Computed values

## amorphous InGaZnO4 of low density (5.53 g/cm³), O atom (neighbours Ga at 1.94 Å (which has 4 O), Ga at 1.98 Å (4 O), Zn at 2.03 Å (4 O), In at 2.32 Å (4 O); 3.52 Å from the defect) at an O vacancy holding one H (charge 0; as H on metal; the missing O was bonded to 1 In and 2 Ga; nearest metals Ga at 1.7 Å, In at 2.3 Å, Ga at 2.5 Å, Ga at 3.5 Å and Zn at 3.6 Å)
LAK on r²SCAN geometries results
remark: a learned potential made the glass; it may ionize in a larger cell; this form is never the stable one in HSE06
s-projected atomic spin population (PAW sphere): 0.011 electrons
spin-up minus spin-down p occupancy of the atom's PAW sphere: 0.060 electrons